First-principles data

Within r2SCAN+rVV10, the band of the C-C stretch of CH3 bonded to C (mixed with the rock of CH3 bonded to C; bend of CH bonded to two C and Ru; one mode per cell) at the reacting site after the step N-H* + Ru(EtCp)(dmpd) → N-Ru(EtCp)* + Hdmpd (dmpd = 2,4-dimethylpentadienyl) on β-Si3N4(0001) with 6.0 NH2 and 6.0 NH per nm² (1.5 nm² cell) (remark: the product may have lower forms) is found to have a mean bond distance of the stretching bonds of 1.524 Å, an axial component of the bond's Cartesian interatomic force constant of 18.3 eV/Å² and a participation of the named motion in the band of 39 %.
The band of the symmetric Ru-N stretch of NH2 bonded to two Ru (2 modes per cell) at the reacting site after the step N2H4 → NH2* + NH2* (N2H4 dissociates at its N-N bond) on bare (0001)-oriented Ru (1.0 nm² cell) was studied in rev-vdW-DF2 (remark: such values missed their lab check in r2SCAN+rVV10; the product may have lower forms), where its intensity-weighted harmonic frequency ΣI_iω_i/ΣI_i equals 499 cm-1.
Within HSE06 + transition-state theory with a kT/h prefactor, an O vacancy near the SiO2/strained-Si0.5Ge0.5(001) interface, strain set by Si (2.0 Å into the amorphous SiO2 from interface 1, total charge +1, reaction: among the atoms of Si-H-Si, a step that breaks Si-H and forms Si-Si and O-H) (remark: one path at one site in one model; a more direct path may be much lower; not checked against measurements) is found to have a lg(k_f/s⁻¹), ZPE-corrected, at 125 °C of -20.3 and a lg(k_f/s⁻¹), ZPE-corrected, at 400 °C of -6.5.
the gas-phase dissociation RhCp(vtms)(CO) → RhCp(vtms) + CO (vtms: vinyltrimethylsilane) was studied in r2SCAN-D4//ωB97X-D3(BJ) (remark: not checked against measurements), where its energy required to break the bond at T = 0 K equals 2.02 eV.
Ni on Hf's site in HfO2 (P42/nmc) was studied in G₀W₀@r2SCAN + r2SCAN relaxation energies (remark: less sure for a partly filled d or f shell; the host's gap may be too narrow; a doubtful quasiparticle; not converged with the cell's size; not checked against measurements), where its E(5+/4+) - E_VBM equals 1.27 eV.
A complex of a Ge substitutional on Y and a Si substitutional on Y in bixbyite Y2O3 (charge 0, C1 symmetry, local vibrational mode: the highest of 4, mainly a stretch of O-Si) was studied in r²SCAN, where its mode kinetic energy fraction on O at 1.65 Å from the defect's Si equals 0.50, its fractional contribution of the defect's silicon atom to the kinetic energy of the mode equals 0.44, its mode kinetic energy fraction on O at 1.69 Å from the defect's Si equals 0.03 and its angle between ⟨110⟩ and the displacement of the defect Si atom equals 16 degrees.
A Ta substitutional on Si in 4H-SiC (#186) (4H polytype, charge 0, spin 1/2, on the quasi-cubic site of Si, about C1 symmetry, nucleus: Si with 4 C at 1.85 to 1.89 Å, 3.15 Å from the atom with the most spin, mean of 2 alike) was studied in r2SCAN on HSE06 geometries (remark: not fully relaxed; the isotropic part lacks core polarization), where its isotropic ²⁹Si hyperfine parameter A_iso equals -61.5 MHz and its anisotropic part b of the silicon-29 hyperfine interaction (where A∥ = a + 2b) equals -2.77 MHz.
A surface O atom (bonded to 2 Al, and to W of the adsorbate; accepting an H bond from O; level with the adsorbate-free surface's top heavy atom; one of 2 alike) beside the adsorbed product of the step O-H* + O-WF5* → (O)2WF4* + HF (earlier: WF6 binds at O-H and loses F as HF) on hydroxylated α-Al2O3(0001), with 15.3 bridging OH per nm² (coverage 0.73 per nm²) was studied in r2SCAN on r2SCAN+rVV10 geometries (remark: the product may have lower forms), where its O Bader charge (ground state) equals -1.32 e, its atoms-in-molecules (AIM) charge on O with the core vacancy present and its charge counted equals -0.82 e and its max–min spread in initial-state O 1s chemical shifts among like atoms equals 0.10 eV.
the vapor-phase protolysis Si(CH3)3(N(CH3)2) + PH3 -> CH3N(CH3)Si(CH3)2PH2 + CH4 was studied in CCSD(T)//ωB97X-D3(BJ) (remark: the same calculation in ωB97M-V missed its lab check on activation energies), where its H(TS) − H(separated reactants) at 298 K on the singlet (S = 0) surface equals 267.7 kJ/mol.
A lattice As atom given an initial recoil energy in ordered In0.5Ga0.5As (CuAu-ordered zinc blende structure, bonded to 2 Ga and 2 In, 144-atom cell at 0 K, kicked along [1 -0.15 -0.7], 42° from pointing at a bonded neighbour, on a line that passes 1.1 Å from the As atom 4.2 Å ahead) was studied in r2SCAN molecular dynamics, where its maximum PKA displacement at a recoil energy of 17.2 eV equals 7.22 Å.
Within LDA, rutile TiO2 with 2 La for Ti and 1 W for Ti in 16 formula units (lowest arrangement found, stress-free, space group P1, the ideal rutile cell's axes a ≤ b) (remark: not checked against measurements; the rutile cell is partly reconstructed; the rutile cell can't hold a distortion that may lower it; undoped rutile TiO2 comes out much too soft; includes local shifts around the defects) is found to have an average polar shift of Ti in the a direction of 0.132 Å, an average Ti polar off-centering along b of 0.128 Å and an average polar displacement of Ti along c of 0.129 Å.
Within HSE06 + transition-state theory with r2SCAN prefactors, V_O defect in amorphous InGaZnO4 with a low density of 5.53 g/cm³ (168-atom sample no. 3) (remark: a learned potential made the glass; not checked against measurements; corrected for the glass's own relaxation) is found to have a log10 defect diffusivity (cm²/s), 100 °C, E_F at conduction band minimum, trapping at q = 0 of -17.7, a log10 defect diffusivity (cm²/s), 200 °C, E_F at conduction band minimum, trapping at q = 0 of -14.3, a log10 defect diffusivity (cm²/s), 300 °C, E_F at conduction band minimum, trapping at q = 0 of -12.1 and a log10 defect diffusivity (cm²/s), 400 °C, E_F at conduction band minimum, trapping at q = 0 of -10.6.
The reaction Ta-N + H2 → Ta-H + H-N of one molecule with one Ta-N bond in amorphous-phase Ta3N5 (at one 2.2 Å bond picked for a low transition state, with the attacked Ta bonded to 6 N, and the leaving N to 4 Ta at angles of 96°, 98° and 160° to the bond, with the molecule beside it, before it reacts) was studied in r2SCAN+rVV10 (remark: a learned potential made the glass), where its internuclear distance r between the attacked tantalum and the leaving nitrogen equals 2.22 Å, its Ta(attacked)–H(attacking, from the molecule) distance equals 3.24 Å, its distance between the attacking H of the molecule and the transferred H equals 0.77 Å and its distance of the transferred hydrogen atom from the leaving nitrogen atom equals 2.09 Å.
ruthenium substituting for aluminum at the coincidence interface of NiAl(110) with two graphene layers (one solute atom per 1.04 nm², matched at 9:20 surface cells, rotated by 30°, graphene strained by 0.8% and -1.2%) was studied in r2SCAN+rVV10 (remark: not checked against measurements; an idealized interface, with no sites tried inside the graphene), where its ΔE_FS of a substitutional solute, bulk NiAl site to NiAl fracture surface (negative if bound) equals -0.02 eV.
The band of the bend of SiH bonded to two Ge and Si (2 modes per cell) at the reacting site after the step Si2H6(g) → Si2H5* + H* (at the two atoms of one dimer (bare Si and bare Si)) on clean (001) surface of Si0.5Ge0.5, 2×1-reconstructed (2.5 nm² cell) was studied in PBEsol (remark: not checked against measurements; the product may have lower forms), where its IR intensity per cell with the field normal to the surface equals 0.1 km/mol.
antipolar orthorhombic (Pbca) HfO2 with Y on 9.38% of the cation sites and V on 9.38% of the cation sites (stress-free, one quasi-random Hf26Y3V3O64 cell) was studied in LDA (remark: not checked against measurements), where its shortest axis of the pseudocubic unit cell equals 4.940 Å, its intermediate edge length of the pseudocubic cell equals 5.000 Å and its longest cell edge in the pseudocubic setting equals 5.166 Å.